First-principles data

Q: What does r2SCAN+rVV10 give for 4H-SnS2 (space group P63mc)?
A: The energy offset between the first and second valence bands is 0.02 eV.

Task: estimate the r2SCAN meta-GGA result for Ga1 Li1 Pd1 Zr1 (space group F-43m).
Answer: energy offset between the first and second valence bands 0.32 eV

Task: estimate the r2SCAN meta-GGA result for Ag2 Ca1 Ge1 S4 (space group I222).
Answer: energy offset between the first and second valence bands 1.86 eV

Q: What does r2SCAN+rVV10 give for Ag2 I4 K1 Li1 (space group I222)?
A: The energy offset between the first and second valence bands is 1.13 eV.

Q: What does r2SCAN+rVV10 give for Br2 Cl4 Hf1 Tl2 (space group C2/m)?
A: The energy offset between the first and second valence bands is 0.04 eV.

Task: estimate the r2SCAN meta-GGA result for Al5 Cu1 Se8 (space group C2).
Answer: energy offset between the first and second valence bands 0.01 eV

Task: estimate the r2SCAN meta-GGA result for Na3TbEr2S6 (space group C2/m).
Answer: energy offset between the first and second valence bands 0.00 eV

Task: estimate the r2SCAN meta-GGA result for Nb1 O4 Y1 (space group C2/m).
Answer: energy offset between the first and second valence bands 0.00 eV

Q: What does r2SCAN meta-GGA give for K3 Li1 O6 Pd2 (space group C2/m)?
A: The energy offset between the first and second valence bands is 0.19 eV.

Q: What does r2SCAN meta-GGA give for N3 W1 Y1 (space group C2/m)?
A: The energy offset between the first and second valence bands is 0.15 eV.

Q: What does r2SCAN+rVV10 give for Cs3SbS4·H2O (space group P21/c)?
A: The energy offset between the first and second valence bands is 0.00 eV.

Q: What does r2SCAN meta-GGA give for Mg1 O6 Pt1 Te1 (space group P-31c)?
A: The energy offset between the first and second valence bands is 0.00 eV.

Q: What does r2SCAN meta-GGA give for In2 O7 Pd2 (space group Fd-3m)?
A: The energy offset between the first and second valence bands is 0.00 eV.

Q: What does r2SCAN meta-GGA give for Cl1 Er1 O4 Sb2 (space group P4/mmm)?
A: The energy offset between the first and second valence bands is 0.98 eV.

Q: What does r2SCAN+rVV10 give for Br2 I1 Li1 Sr1 (space group P21/m)?
A: The energy offset between the first and second valence bands is 0.07 eV.

Q: What does r2SCAN+rVV10 give for C12H14Cl2N2Sn (space group P21/c)?
A: The energy offset between the first and second valence bands is 0.00 eV.

Task: estimate the r2SCAN+rVV10 result for Rb2NaSrCl5 (space group Cmc21).
Answer: energy offset between the first and second valence bands 0.00 eV

Q: What does r2SCAN+rVV10 give for Fr2 H2 Se1 (space group C2/c)?
A: The energy offset between the first and second valence bands is 0.00 eV.

Q: What does r2SCAN meta-GGA give for Y2Ti3O9 (space group Pnma)?
A: The energy offset between the first and second valence bands is 0.00 eV.

Task: estimate the r2SCAN+rVV10 result for Ge1 In2 Se1 (space group I-42d).
Answer: energy offset between the first and second valence bands 0.00 eV

Task: estimate the r2SCAN+rVV10 result for WMo2S6 (space group P3m1).
Answer: energy offset between the first and second valence bands 0.13 eV

Task: estimate the r2SCAN meta-GGA result for CuTh2(PO4)3 (space group C2/c).
Answer: energy offset between the first and second valence bands 0.26 eV

Q: What does r2SCAN meta-GGA give for Cl3 Cu3 P8 S6 (space group Pnma)?
A: The energy offset between the first and second valence bands is 0.00 eV.

Task: estimate the r2SCAN+rVV10 result for Cs1 Li1 Te3 Th1 (space group Cmcm).
Answer: energy offset between the first and second valence bands 0.00 eV